Computed values

ωB97M-V/SMD//B3LYP-D4 gives aqueous In-N scission with H3PO4 as the etching species (InCl2(H2O)-NHIn(OH)2(H2O) cluster for InN) (3 further explicit waters, etchant at 1 mol/L, a path on which the metal first binds the new group) (remark: this method missed its lab check; includes the metal's uptake of water; the metal may hold too few waters; forms with a further bridge, which can be much lower, were left out) a Gibbs free energy change from the separated reactants to the product complex at 25 °C of -93.4 kJ mol⁻¹.

PBE0-D3(BJ)/SMD//B3LYP-D4 gives acidic Si-O hydrolysis of SiF3-OZr(OH)3 (Zr silicate cluster) with H3O⁺(aq) (3 further explicit waters, etchant at 1 mol/L, associative path) (remark: this method missed its lab check; includes the metal's uptake of water; the metal may hold too few waters; forms with a further bridge, which can be much lower, were left out) a Gibbs free energy change from the separated reactants to the product complex at 25 °C of -19.1 kJ mol⁻¹.

PBE0-D3(BJ)/SMD//B3LYP-D4 gives Sn-O bond scission in SnF3-OSi(OH)3 (Sn silicate cluster model) by H2O2 in water without O-O bond cleavage (3 further explicit waters, etchant at 1 mol/L, a path on which the metal first binds the new group) (remark: this method missed its lab check; includes the metal's uptake of water; the metal may hold too few waters; forms with a further bridge, which can be much lower, were left out) a Gibbs free energy change from the separated reactants to the product complex at 25 °C of -89.0 kJ mol⁻¹.

ωB97M-V/SMD//B3LYP-D4 gives the aqueous cleavage of the Si-O bond of Si(OH)3-OGe(OH)3 (a cluster model of SiGe's oxide) by HF with H3PO4 (3 further explicit waters, etchant at 1 mol/L, its parts already together, associative path) (remark: this method missed its lab check) a Gibbs free energy change from the separated reactants to the product complex at 25 °C of -5.2 kJ mol⁻¹.